{"compound": "intermetallic LiMg2Tl", "space_group": "No. 225", "method": "DFT (PBE)", "net magnetization [μB per atom]": 0.00}
{"compound": "NbVCl6 (niobium vanadium chloride)", "space_group": "No. 162", "method": "r2SCAN+rVV10", "remark": "the magnetic order is undecided", "net magnetization [μB per atom]": 0.00}
{"compound": "potassium bismuth sulfide", "space_group": "No. 166", "method": "DFT (r2SCAN)", "net magnetization [μB per atom]": 0.00}
{"compound": "NdCuPdO4", "space_group": "C2/c", "method": "DFT (PBE)", "remark": "4f moments left out", "net magnetization [μB per atom]": 0.00}
{"compound": "Rb2NaBiF6", "space_group": "Fm-3m", "method": "DFT (PBE)", "net magnetization [μB per atom]": 0.00}
{"compound": "Ba2La2Cu2Tc2O11", "space_group": "P4/mmm", "method": "r2SCAN+rVV10", "net magnetization [μB per atom]": 0.00}
{"compound": "Fe4O5(OH)3", "space_group": "No. 1", "method": "r2SCAN+U", "net magnetization [μB per atom]": 0.00}
{"compound": "CuGeSeI", "space_group": "No. 156", "method": "r2SCAN+rVV10", "net magnetization [μB per atom]": 0.00}
{"compound": "intermetallic Y2FeGa6", "space_group": "No. 225", "method": "DFT (PBE)", "net magnetization [μB per atom]": 0.18}
{"compound": "HfZrCu2P2 (hafnium zirconium copper phosphide)", "space_group": "No. 164", "method": "DFT (r2SCAN)", "net magnetization [μB per atom]": 0.00}
{"compound": "Na5ScO2F4", "space_group": "P-3m1", "method": "DFT (r2SCAN)", "net magnetization [μB per atom]": 0.00}
{"compound": "Fe2O(PO4)", "space_group": "No. 15", "method": "r2SCAN+U", "net magnetization [μB per atom]": 0.00}
{"compound": "PtHf2O6 (platinum hafnium oxide)", "space_group": "No. 136", "method": "DFT (r2SCAN)", "net magnetization [μB per atom]": 0.00}
{"compound": "SrFe2O4 (strontium iron oxide)", "space_group": "No. 2", "method": "r2SCAN+U", "net magnetization [μB per atom]": 0.00}
{"compound": "Zn2MnPd2O8", "space_group": "C2/m", "method": "r2SCAN+rVV10", "net magnetization [μB per atom]": 0.00}
{"compound": "intermetallic CaNi3Al2", "space_group": "No. 191", "method": "DFT (r2SCAN)", "net magnetization [μB per atom]": 0.00}